Calculations on the reaction O-H* + HfCp(NMe2)3 → O-Hf(C5H5)(NMe2)2* + HNMe2 (HfCp(NMe2)3 = (cyclopentadienyl)tris(dimethylamido)hafnium) at a full inhibitor layer of (dimethylamino)trimethylsilane (bound by SiMe3(NMe2) + H* → SiC3H9* + C2H7N; 2.8 per nm²), less one molecule per cell, on OH-terminated amorphous SiO2 (4.1 OH nm⁻²) (1.45 nm² cell, gas at 10 Pa) with transition-state theory on HSE06-D3(BJ)//r2SCAN+rVV10 (remark: not checked against measurements; one patch of a glass that a learned potential made; the slab has a lower form; with estimated vibrations) yield a log10 of the net rate per site in s⁻¹, ignoring competing reactions (150 °C) of 2.6, a log10 of the net rate per site in s⁻¹, ignoring competing reactions (250 °C) of 1.3 and a log10 of the net rate per site in s⁻¹, ignoring competing reactions (350 °C) of 0.5.